| Compound | Space group | Functional | Result |
|---|---|---|---|
| Be2PtRu | Fm-3m | DFT-r2SCAN | magnetic moment 0.0 μB/atom |
| fcc Pt(100)/orthorhombic PbCl2(001) stack, coincidence cell 3 | - | r2SCAN+rVV10 | shortest interfacial contact distance 2.37 Å; potential step due to the interface dipole 1.14 eV |
| hexagonal TaS2(0001)/cubic ScF3(110) stack | - | r2SCAN+rVV10 | shortest interfacial contact distance 2.94 Å; potential step due to the interface dipole -0.939 eV |
| rhombohedral LaAlO3(0001) covered by antifluorite Li2O(111) | - | r2SCAN+rVV10 with HSE06 band edges | hole barrier from Li2O into LaAlO3 2.13 eV; electron barrier from LaAlO3 into Li2O 3.55 eV |